Q: What does DFT-PBEsol give for Sr₄RhAu in P4/mmm, No. 123 (superlattice, 1/1 stacking)?
A: The density of states within about 0.4 eV of the Fermi level is 0.429 states/eV per atom.

Task: estimate the hybrid DFT (HSE06) result for ordered Ta₀.₅Nb₁.₅CoNi in Cm, No. 8 (superlattice, 2/2 stacking).
Answer: density of states within about 0.4 eV of the Fermi level 0.493 states/eV per atom

Task: estimate the SevenNet-l3i5 (machine-learned potential) result for CoSiGe in P4/mbm (1 + 1 superlattice).
Answer: volume 13.4 Å³ per atom

Task: estimate the HSE06+D3(BJ) result for ZrTaSeTe₃ in P3m1, No. 156.
Answer: calculated band gap 0.00 eV